DFT results

low-density amorphous InGaZnO4 (5.24 g/cm³), In atom (bonded to 4 O; 3.94 Å from the defect) at an O vacancy holding two H (charge 0; as two H on metals; the missing O was bonded to 2 Ga and 2 Zn; nearest metals Ga at 1.8 Å, Zn at 2.1 Å, Ga at 2.7 Å, Zn at 2.7 Å and Zn at 3.6 Å); LAK on r²SCAN geometries (remark: such values missed their lab check, which had only other elements; a learned potential made the glass; includes a lasting rearrangement of the glass; the sign means little, as η is near 1); quadrupole coupling C_Q of ¹¹⁵In -375 MHz
amorphous In-Ga-Zn oxide (In:Ga:Zn = 2:1:3), In atom (bonded to 5 O; 3.58 Å from the defect) at an O vacancy holding one H (charge +1; as H on metal; the missing O was bonded to 1 In, 2 Ga and 1 Zn; nearest metals Ga at 1.8 Å, Zn at 2.0 Å, Ga at 2.3 Å, In at 2.6 Å and In at 3.3 Å); HSE06 on r²SCAN geometries (remark: such values missed their lab check, which had only other elements; a learned potential made the glass); quadrupole coupling C_Q of ¹¹⁵In 188 MHz
amorphous oxide of In and Ga in the atomic ratio 3:1, In atom (bonded to 6 O; 3.02 Å from the defect) at interstitial H (charge -1; as H on metal; nearest metals Ga at 1.5 Å, Ga at 3.0 Å, In at 3.0 Å, Ga at 3.1 Å and Ga at 3.2 Å); LAK on r²SCAN geometries (remark: such values missed their lab check, which had only other elements; a learned potential made the glass; usually not the lowest form at this charge); quadrupole coupling C_Q of ¹¹⁵In -213 MHz
amorphous indium gallium zinc oxide with an atomic ratio of In:Ga:Zn = 5:1:3, In atom (neighbours O at 2.09, 2.18, 2.27, 2.28 and 2.40 Å; H at 1.78 Å; nearest metal Zn at 2.92 Å; 1.78 Å from the defect) at interstitial H (charge -1; as H on metal; nearest metals In at 1.8 Å, Zn at 1.9 Å, In at 2.7 Å, Zn at 2.8 Å and Zn at 3.6 Å); DFT (r2SCAN) (remark: such values missed their lab check, which had only other elements; a learned potential made the glass; usually not the lowest form at this charge); quadrupole coupling C_Q of ¹¹⁵In -358 MHz; field-gradient asymmetry η 0.58